Simulation summary

With PBE0-D3(BJ), we obtain for gaseous Cd(NEt2)2 a Cd-N bond length (central atom to ligand) of 2.005 Å, a q_IAO of the central Cd of 1.28 e and a Bader charge of the central Cd atom of 1.01 e.